Simulation summary

## trigonal Sr$_6$RhPt in P$\bar{3}$1c, neutral vacancy on the Rh sublattice ($\mathrm{V_{Rh}}$), periodic cell with 32 atoms
r²SCAN results
density of states within about 0.4 eV of the Fermi energy: 0.654 states/eV per atom

## Hf6CuZn5 in Immm
HSE results
calculated band gap: 0.00 eV